Computed values

compound, case, theory, remark, result
the reaction SiHF3* → SiHF2* + F* on Ni/Si-terminated NiSi(010) (axes b < a < c), -, rev-vdW-DF2, not checked against measurements, ΔE of reaction with adsorbates at infinite separation -0.58 eV
pristine Pt(111), "reaction HfCl4 → HfCl3* + Cl* at a full inhibitor layer of butanethiol (bound by BuSH → C4H9S* + ½ H2; 5.4 per nm²), less one molecule per cell,, 1.67 nm² cell", rev-vdW-DF2//r2SCAN+rVV10, "not checked against measurements; the inhibitors move aside, over an unknown barrier", "reaction energy with the products still adsorbed, referenced to the separated reactants -0.60 eV"
the reaction Al(N(CH3)3)* → Al* + N(CH3)3* on Ru(0001), -, RPBE//rev-vdW-DF2, this method puts whole depositions too far uphill, ΔE of reaction with adsorbates at infinite separation 0.93 eV
the reaction Ta(NH3)I2* → Ta(NH2)(HI)I* on N-terminated ε-TaN(10-11), -, rev-vdW-DF2, this method puts whole depositions too far uphill, ΔE of reaction with adsorbates at infinite separation 1.35 eV